{"compound": "In for Si in plane 1 (site 2, with 1 Ti and 3 Si as neighbours) at a contact of amorphous Ti0.50Si0.50 on Si, sample 25", "method": "a tunnelling model on r²SCAN (VASP, relaxed, spin orbit: False)", "log₁₀ of the contact resistance-area product in Ω·cm²": -8.78}